1. K2TiCl2I4 (C2/m): r²SCAN+D3(BJ)-ATM V/N 34.5 Å³/atom
2. Sc₂VC₂ (C2/c): r²SCAN+SOC V/N 13.6 Å³/atom